{"compound": "FeAlSi", "space_group": "I4mm, No. 107", "system": "Pb atom occupying an Al lattice site (Pb_Al), site fraction 1/9", "method": "WC", "density of states N(E) averaged over approximately E_F ± 0.4 eV [states/eV per atom]": 0.575, "spin polarization around the Fermi energy [%]": 1.24, "total spin magnetic moment of the cell [Bohr magnetons]": 2.234, "largest local spin magnetic moment μ_spin [Bohr magnetons]": 1.041}
{"compound": "TaMo3Se7Te", "space_group": "P3m1", "method": "SG4", "density of states N(E) averaged over approximately E_F ± 0.4 eV [states/eV per atom]": 0.248}
{"compound": "ZrCuSi", "space_group": "Pnma, No. 62", "method": "r²SCAN+SOC", "density of states N(E) averaged over approximately E_F ± 0.4 eV [states/eV per atom]": 0.409}
{"compound": "Ta2WSe4Te2", "space_group": "P3m1, No. 156", "system": "I atom occupying a Se lattice site (I_Se) (site 2 of 4), site fraction 1/16", "method": "HSE12", "remark": "doubtful: the cells may differ in a second way, such as a distortion that only some of them made, so their differences needn't come from the stated change", "density of states N(E) averaged over approximately E_F ± 0.4 eV [states/eV per atom]": 0.267}
{"compound": "CeGa2", "space_group": "P6/mmm", "system": "neutral Ga vacancy, 24-atom cell", "method": "PBEsol", "density of states N(E) averaged over approximately E_F ± 0.4 eV [states/eV per atom]": 3.429, "spin polarization around the Fermi energy [%]": 39.15, "total spin magnetic moment of the cell [Bohr magnetons]": 3.962, "largest local spin magnetic moment μ_spin [Bohr magnetons]": 0.491}
{"compound": "Mg6Ir2Ag", "space_group": "P-3m1, No. 164", "system": "Cd atom occupying a Mg lattice site (Cd_Mg) (next to 4 Ir and 10 Mg), site fraction 1/24", "method": "HSE06", "density of states N(E) averaged over approximately E_F ± 0.4 eV [states/eV per atom]": 0.331}
{"compound": "Sr2Pt3AuSi4", "space_group": "P-4m2", "method": "HSE06", "density of states N(E) averaged over approximately E_F ± 0.4 eV [states/eV per atom]": 0.343}
{"compound": "CaPdIn5", "space_group": "P4/mmm, No. 123", "system": "Sn atom occupying an In lattice site (Sn_In) (11-fold site), site fraction 1/20", "method": "r²SCAN+SOC", "density of states N(E) averaged over approximately E_F ± 0.4 eV [states/eV per atom]": 0.360}
{"compound": "Ca2Cu3AlGe4", "space_group": "P-4m2", "system": "Ga substituting for Ge (site 2 of 3), 12.5% Ga", "method": "HSE06", "density of states N(E) averaged over approximately E_F ± 0.4 eV [states/eV per atom]": 0.211}
{"compound": "ordered Hf0.5Ti1.5AlC", "space_group": "P3m1, No. 156", "system": "Zr atom occupying a Ti lattice site (Zr_Ti) (site 3 of 3), site fraction 1/12", "method": "PBEsol", "density of states N(E) averaged over approximately E_F ± 0.4 eV [states/eV per atom]": 0.392}
{"compound": "Ta3Nb5", "space_group": "P4/mmm", "system": "neutral Ta vacancy (site 2 of 2), 32-atom cell", "method": "PBEsol", "density of states N(E) averaged over approximately E_F ± 0.4 eV [states/eV per atom]": 1.340}
{"compound": "Sr2Pd4InAs3", "space_group": "C222", "system": "Na substituting for Sr, 1 in 6", "method": "PBEsol", "density of states N(E) averaged over approximately E_F ± 0.4 eV [states/eV per atom]": 0.523}
{"compound": "Cr2CoB2", "space_group": "P4/mbm", "system": "neutral B vacancy, 40-atom cell", "method": "HISS", "remark": "doubtful: the cells may be in different spin or electronic states, so their differences needn't come from the stated change", "density of states N(E) averaged over approximately E_F ± 0.4 eV [states/eV per atom]": 0.142, "spin polarization around the Fermi energy [%]": -8.81, "total spin magnetic moment of the cell [Bohr magnetons]": 44.38, "largest local spin magnetic moment μ_spin [Bohr magnetons]": 2.509}
{"compound": "Ti3WSi8", "space_group": "C222, No. 21", "method": "GAM", "density of states N(E) averaged over approximately E_F ± 0.4 eV [states/eV per atom]": 0.313}
{"compound": "YNiSi", "space_group": "I41md, No. 109", "system": "Co atom occupying a Ni lattice site (Co_Ni), site fraction 1/10", "method": "r²SCAN", "density of states N(E) averaged over approximately E_F ± 0.4 eV [states/eV per atom]": 0.687}
{"compound": "TiTaRu2", "space_group": "Cmmm, No. 65", "method": "HSE06", "density of states N(E) averaged over approximately E_F ± 0.4 eV [states/eV per atom]": 0.642}
{"compound": "Mo2IrRh", "space_group": "Pmm2, No. 25", "system": "neutral Rh monovacancy (V_Rh), supercell size: 32 atoms", "method": "r²SCAN+SOC", "density of states N(E) averaged over approximately E_F ± 0.4 eV [states/eV per atom]": 0.780}
{"compound": "WPt2", "space_group": "Immm", "system": "Ca substituting for Pt, 10% Ca", "method": "PBEsol", "density of states N(E) averaged over approximately E_F ± 0.4 eV [states/eV per atom]": 0.638}
{"compound": "Ba2MoO4", "space_group": "I4/mmm, No. 139", "method": "HSE06", "remark": "doubtful: a missing or small moment may come from starting with too little spin, or none", "density of states N(E) averaged over approximately E_F ± 0.4 eV [states/eV per atom]": 0.310}
{"compound": "D024 TiPt3", "space_group": "P63/mmc", "system": "Cu substituting for Pt (site 2 of 2), 1 in 24", "method": "r²SCAN+SOC", "density of states N(E) averaged over approximately E_F ± 0.4 eV [states/eV per atom]": 0.510}
{"compound": "LaIrSiP", "space_group": "P4/nmm, No. 129", "method": "optB88-vdW", "density of states N(E) averaged over approximately E_F ± 0.4 eV [states/eV per atom]": 0.349}
{"compound": "MgAl11N8As4", "space_group": "P3m1, No. 156", "system": "intermediate defect pair", "method": "HSE06", "density of states N(E) averaged over approximately E_F ± 0.4 eV [states/eV per atom]": 0.068}
{"compound": "Y4SiSeS2", "space_group": "P2/m, No. 10", "system": "Zr atom occupying an Y lattice site (Zr_Y) (next to 3 S, 1 Se and 2 Si), site fraction 1/16", "method": "r²SCAN", "density of states N(E) averaged over approximately E_F ± 0.4 eV [states/eV per atom]": 0.334}
{"compound": "TiNbGaC", "space_group": "P63mc", "method": "HSE06", "density of states N(E) averaged over approximately E_F ± 0.4 eV [states/eV per atom]": 0.252}
{"compound": "Ba2TaRuO6", "space_group": "P4/mmm, No. 123", "method": "LDA", "density of states N(E) averaged over approximately E_F ± 0.4 eV [states/eV per atom]": 0.287, "largest local spin magnetic moment μ_spin [Bohr magnetons]": 0.000}
{"compound": "HfIrRhNi", "space_group": "Pmmm, No. 47", "system": "neutral Ni-on-Ir antisite defect (Ni_Ir), supercell size: 32 atoms", "method": "HSE06", "density of states N(E) averaged over approximately E_F ± 0.4 eV [states/eV per atom]": 0.561}
{"compound": "WAs2", "space_group": "C2/m, No. 12", "system": "Bi atom occupying an As lattice site (Bi_As) (8-fold site), site fraction 1/24", "method": "r²SCAN", "density of states N(E) averaged over approximately E_F ± 0.4 eV [states/eV per atom]": 0.389}
{"compound": "MgRhCu2", "space_group": "P4/mmm", "method": "PBEsol", "density of states N(E) averaged over approximately E_F ± 0.4 eV [states/eV per atom]": 0.522}
{"compound": "ordered Ba0.5Sr0.5GaAl", "space_group": "P4mm, No. 99", "system": "neutral Ga monovacancy (V_Ga) (site 2 of 2), supercell size: 24 atoms", "method": "r²SCAN", "density of states N(E) averaged over approximately E_F ± 0.4 eV [states/eV per atom]": 0.404}
{"compound": "PdTe2", "space_group": "P-3m1", "system": "Se substituting for Te, 1 in 36", "method": "PBEsol", "density of states N(E) averaged over approximately E_F ± 0.4 eV [states/eV per atom]": 0.473}
{"compound": "LaRh2P2", "space_group": "P3221, No. 154", "system": "neutral Rh-on-P antisite defect (Rh_P), supercell size: 30 atoms", "method": "HISS", "density of states N(E) averaged over approximately E_F ± 0.4 eV [states/eV per atom]": 0.321}
{"compound": "ordered Ni2Ge0.5Si0.5", "space_group": "P4mm, No. 99", "system": "neutral Ni monovacancy (V_Ni) (5-fold site), supercell size: 24 atoms", "method": "HSE06", "density of states N(E) averaged over approximately E_F ± 0.4 eV [states/eV per atom]": 0.210}